{"formula": "monoclinic HfO2(-111), OH-terminated with 2.3 terminal and 2.3 bridging groups per nm², where Br substitutes for OH at 3.1 per nm²", "case": "recoil ejection of Br from the surface, kick along the outward normal to the Br atom, which has 2 Br-Hf bonds to the surface and lies 0.29 Å below the highest atom, 1.31 nm² cell at 0 K, one trajectory after a recoil of 6.028 eV", "xc": "r²SCAN molecular dynamics", "peak restoring force on Br [eV/Å]": 2.10, "height of the Br atom above its initial position when the force peaks [Å]": 0.76, "zenith angle of the direction of travel as the ejected Br clears the surface [deg]": 15, "in-plane E_k of the Br recoil as it escapes the surface [eV]": 0.10, "slab kinetic energy as the Br atom clears the surface [eV]": 0.14, "largest displacement of any substrate atom when the bromine atom breaks free of the surface [Å]": 0.20}